rhombohedral ScInN2 (space group R-3m), (10-10) in-plane biaxial strain of +2.4% by PBEsol => (10-10) out-of-plane strain -1.362 %
delafossite ScCuO2 (space group R-3m), (10-10) in-plane biaxial strain of +1% by PBEsol => (10-10) out-of-plane strain -0.820 %